Calculated properties

the bcc Mo(110) / 4 atomic planes of W2N (fcc metal with ordered N in half of its octahedral holes)(001) / bcc Mo(110) junction (listed from the bottom up, matched at 8:3:8 surface cells, strained by up to 2.6%, each crystal's close-packed rows turned from the last one's by 8° then 8°) was studied in r2SCAN (remark: this method missed its lab check; an idealized interface; a layer is distorted or partly rebuilt; a lower structure may exist), where its interfacial work of adhesion between W2N and the underlying Mo equals 4.78 J m-2. Within RPBE, the L12 Al3Sc(111) / 4 atomic planes of Mo2N (fcc metal with ordered N in half of its octahedral holes)(001) / L12 Al3Sc(111) junction (listed from the bottom up, matched at 3:5:3 surface cells, strained by up to 2.6%, close-packed rows parallel, the two leads twinned) (remark: the same calculation in r2SCAN missed its lab check; an idealized interface) is found to have an interfacial work of adhesion, Mo2N to upper Al3Sc of 2.02 J m-2.